Simulation summary

binary-encounter-Bethe (BEB) theory on Hartree-Fock orbitals with an ωB97M-V threshold predicts that gaseous NF3 (name: nitrogen trifluoride) (remark: not checked against measurements) has a σ_max (total electron-impact ionization) of 4.43 Å² and an electron impact energy at maximum σ_ion of 127 eV.

binary-encounter-Bethe (BEB) theory on Hartree-Fock orbitals with an ωB97M-V threshold predicts that gaseous Sn(OH)(acac) (name: (acetylacetonato)(hydroxo)tin) (remark: not checked against measurements) has a σ_max (total electron-impact ionization) of 18.5 Å² and an electron impact energy at maximum σ_ion of 80 eV.

binary-encounter-Bethe (BEB) theory on Hartree-Fock orbitals with an ωB97M-V threshold gives gaseous B(AsH3) (name: (arsine)boron) (remark: not checked against measurements) a σ_max (total electron-impact ionization) of 8.10 Å² and an electron impact energy at maximum σ_ion of 55 eV.

binary-encounter-Bethe (BEB) theory on Hartree-Fock orbitals with an ωB97M-V threshold gives gaseous RhF2 (name: rhodium difluoride) (remark: not checked against measurements; Hartree-Fock's electronic state may differ from DFT's) a σ_max (total electron-impact ionization) of 6.24 Å² and an electron impact energy at maximum σ_ion of 110 eV.

binary-encounter-Bethe (BEB) theory on Hartree-Fock orbitals with an ωB97M-V threshold predicts that gaseous RuCl3 (name: ruthenium trichloride) (remark: not checked against measurements; Hartree-Fock's electronic state may differ from DFT's) has a σ_max (total electron-impact ionization) of 13.2 Å² and an electron impact energy at maximum σ_ion of 74 eV.

binary-encounter-Bethe (BEB) theory on Hartree-Fock orbitals with an ωB97M-V threshold gives gaseous RhCl(PF3)2 (name: chlorobis(trifluorophosphine)rhodium) (remark: not checked against measurements; Hartree-Fock's electronic state may differ from DFT's) a σ_max (total electron-impact ionization) of 17.4 Å² and an electron impact energy at maximum σ_ion of 99 eV.

binary-encounter-Bethe (BEB) theory on Hartree-Fock orbitals with an ωB97M-V threshold predicts that gaseous GaMe2(CH2Ph) (name: (benzyl)dimethylgallium) (remark: not checked against measurements) has a σ_max (total electron-impact ionization) of 24.0 Å² and an electron impact energy at maximum σ_ion of 74 eV.

binary-encounter-Bethe (BEB) theory on Hartree-Fock orbitals with an ωB97M-V threshold gives gaseous ZnMe2(py) (name: dimethyl(pyridine)zinc) (remark: not checked against measurements) a σ_max (total electron-impact ionization) of 20.7 Å² and an electron impact energy at maximum σ_ion of 77 eV.

binary-encounter-Bethe (BEB) theory on Hartree-Fock orbitals with an ωB97M-V threshold predicts that gaseous Ru(CO)(CNMe) (name: carbonyl(methyl isocyanide)ruthenium) (remark: not checked against measurements; Hartree-Fock's electronic state may differ from DFT's; a ground state's spin is unsure) has a σ_max (total electron-impact ionization) of 16.1 Å² and an electron impact energy at maximum σ_ion of 77 eV.

binary-encounter-Bethe (BEB) theory on Hartree-Fock orbitals with an ωB97M-V threshold gives gaseous CoCl2(NMe3) (name: dichloro(trimethylamine)cobalt) (remark: not checked against measurements; Hartree-Fock's electronic state may differ from DFT's) a σ_max (total electron-impact ionization) of 18.7 Å² and an electron impact energy at maximum σ_ion of 78 eV.

binary-encounter-Bethe (BEB) theory on Hartree-Fock orbitals with an ωB97M-V threshold predicts that gaseous WF3Cl3 (name: trichlorotrifluorotungsten) (remark: not checked against measurements; Hartree-Fock's electronic state may differ from DFT's) has a σ_max (total electron-impact ionization) of 14.1 Å² and an electron impact energy at maximum σ_ion of 90 eV.

binary-encounter-Bethe (BEB) theory on Hartree-Fock orbitals with an ωB97M-V threshold predicts that gaseous TeOF3 (name: trifluorooxotellurium) (remark: not checked against measurements) has a σ_max (total electron-impact ionization) of 7.17 Å² and an electron impact energy at maximum σ_ion of 111 eV.